Calculated properties

1. (100)-oriented WRh$_2$Cu surface (space group I4/mmm), 3.9 Å thick layer: DFT (r2SCAN) density of states within about 0.2 eV of the Fermi level 1.144 states/eV per atom
2. (10-10)-oriented CoAl$_5$ surface (space group P-3m1), 9.7 Å thick layer: DFT (LDA) net magnetic moment 0.00 μB/atom
3. VMo$_{11}$ (space group Immm): DFT (r2SCAN) lattice constant a 4.437 Å, lattice constant b 6.271 Å, lattice constant c 13.31 Å, density 9.921 g/cm³, mean distance to the nearest neighbour 2.705 Å, shortest distance between two atoms 2.697 Å
4. Ti$_2$Ag (space group I4/mmm), gold dopant on a titanium site (AuTi), sublattice concentration 1/18: DFT (r2SCAN) density of states within about 0.4 eV of the Fermi level 0.765 states/eV per atom
5. Sc2GaSn3, (001) film, about 8 Å thick (on the ordered crystal's own axes), with Ge for the outermost Sn: DFT (PBEsol) (remark: doubtful) density of states within about 0.2 eV of the Fermi level 0.912 states/eV per atom
6. Mg$_2$MnI$_6$ (space group P-31m): r²SCAN+SOC (remark: doubtful) mean electron effective mass 1.41 m_e
7. TaMoS3Se (space group P-3m1), neutral Se-on-S antisite (site 3 of 3), 36-atom cell, from the pure elements: BEEF-vdW (remark: doubtful: it includes the strain energy of another functional's geometry) formation energy 0.62 eV
8. (110)-oriented La$_2$IrPd surface (space group P4/mmm), 7.6 Å thick layer: DFT (PBEsol) work function 3.03 eV